hexagonal La2O3, Rh-on-La substitution; HSE06 hybrid DFT; r_min(Rh–O), charge state q = +4: 1.94 angstrom; displacement of Rh from the lattice site in charge state +4: 0.45 angstrom